Ca6InGaO2 in Fm-3m | optB88-vdW (remark: doubtful: the cell and its end members may not have kept one structure) | excess enthalpy over a mechanical mixture of Pm-3m Ca3InO and Pm-3m Ca3GaO: 2.036 meV per atom